PBEsol run on Si at the Σ9 symmetric tilt boundary with GB plane (221) and tilt axis [1-10] in bcc W, areal solute density 1/0.90 nm⁻² (remark: the same calculation in r2SCAN missed its lab check) finished: segregation energy at the most stable site, relative to a substitutional site in bulk W (negative = favorable segregation) = -1.96 eV